When CsFeVSe4 (space group I-4) is calculated with r2SCAN, the enthalpy of formation is -0.90 eV/atom. We ran r2SCAN on monoclinic Mg3ZrTaN5 (space group No. 8) and found that its theoretical bandgap energy is 1.15 eV.